Computed values

PBE0 run on monoclinic HfO₂, lithium–magnesium complex (Liᵢ–Mg_Hf) finished: E_bind ((Mg_Hf-Liᵢ) (q = -1) from Mg_Hf (q = -2) + Liᵢ (q = +1), energy released on pairing) = 1.25 eV